Simulation summary

formula, space group, theory, incompressibility [GPa]
SrMg2InGe, I4mm, PET-OMat-S (machine-learned potential), 38
NiRh3Al8 intermetallic, No. 221, MACE-MPA-0 (machine-learned potential), 111